Computed values

Task: estimate the r2SCAN result for AgMoAsO6 [P-31c, #163].
Answer: mean Bader basin volume (Ag) 17.9 Å³, mean Bader basin volume (Mo) 8.8 Å³, mean Bader basin volume (As) 6.0 Å³ and mean Bader basin volume (O) 13.1 Å³

Task: estimate the r2SCAN result for MnNi14Cu [P4/mmm].
Answer: mean Bader basin volume (Mn) 9.9 Å³, mean Bader basin volume (Ni) 10.8 Å³ and mean Bader basin volume (Cu) 10.5 Å³

Q: What does r2SCAN give for Ce3Pd20Ge6 [Fm-3m]?
A: The mean Bader basin volume (Ce) is 19.0 Å³, the mean Bader basin volume (Pd) is 17.8 Å³ and the mean Bader basin volume (Ge) is 12.4 Å³.

Task: estimate the r2SCAN+rVV10 result for BaYNiTe3 [C2/m, #12].
Answer: mean Bader basin volume (Ba) 27.9 Å³, mean Bader basin volume (Y) 15.9 Å³, mean Bader basin volume (Ni) 16.3 Å³ and mean Bader basin volume (Te) 40.9 Å³

Task: estimate the r2SCAN result for Sc6ZnIn5 [Cmmm, #65].
Answer: mean Bader basin volume (Sc) 13.6 Å³, mean Bader basin volume (Zn) 24.9 Å³ and mean Bader basin volume (In) 30.7 Å³

Q: What does r2SCAN+U give for BaCuInF7 [C2/c, #15]?
A: The mean Bader basin volume (Ba) is 23.4 Å³, the mean Bader basin volume (Cu) is 9.8 Å³, the mean Bader basin volume (In) is 11.3 Å³ and the mean Bader basin volume (F) is 13.9 Å³.

Task: estimate the r2SCAN+rVV10 result for C14H7NaO8 [P-1, #2].
Answer: mean Bader basin volume (Na) 8.8 Å³, mean Bader basin volume (H) 3.8 Å³, mean Bader basin volume (C) 8.5 Å³ and mean Bader basin volume (O) 16.3 Å³

Task: estimate the r2SCAN result for Y2PtGe6 [Amm2, #38].
Answer: mean Bader basin volume (Y) 15.7 Å³, mean Bader basin volume (Pt) 23.1 Å³ and mean Bader basin volume (Ge) 21.1 Å³